{"formula": "single Ca atom on free-standing monolayer 1H-MoSe2 with a single Mo vacancy", "case": "adsorption configuration, supercell of 80 atoms excluding the adatom", "xc": "r2SCAN+rVV10", "highest occupied molecular orbital (HOMO) energy with respect to the vacuum on the atom's side of the sheet [eV]": -4.49, "E_LUMO − E_vac (atom side) [eV]": -4.12}